1. double perovskite MgLa2GeO6, Si substitutional on Ge (Si_Ge), 1 in 4: r²SCAN substitutional energy -3.13 eV
2. Ba4SrInAl5 in P-6m2, Y substituting for Ba (14-fold site), 1 in 12: GGA-PBEsol N(E) within ~0.4 eV of E_F 0.652 states/eV per atom
3. Pb3SnSe4 in I4/mmm, (100) face, 6.1 Å film: BEEF-vdW EA 3.18 eV
4. Sr2Au4ZnGe3 in P-4m2, neutral Au vacancy (site 2 of 3), 30-atom cell, from the pure elements: r2SCAN+D3(BJ)-ATM (remark: doubtful: it includes the strain energy of another functional's geometry) formation energy 0.91 eV
5. LaZnGa3 in P21/m: HISS N(E) within ~0.2 eV of E_F 0.254 states/eV per atom
6. Ca2MgHg3O6 in C2/m: r²SCAN static dielectric constant ε_0 7.7
7. BaSnNb2O8 in C2/m: GGA-PBEsol G_H 23.60 GPa, modulus of elasticity (Hill average) 59.42 GPa, VRH Poisson's ratio 0.259, polycrystalline longitudinal elastic wave velocity v_l 3.980 km s⁻¹, transverse sound velocity v_t of the polycrystalline aggregate 2.270 km s⁻¹
8. Ti5Pd2NiSi8 in Pm, Ta substitutional on Ti (Ta_Ti) (site 3 of 5), 10% Ta: r²SCAN cell parameter a 6.354 angstrom, unit cell dimension b 3.702 angstrom, lattice parameter c 9.811 angstrom, doped-site bond distance d_avg, averaged over the 7 nearest neighbours 2.618 angstrom, ΔV/V (per-atom volumes) 0.304 %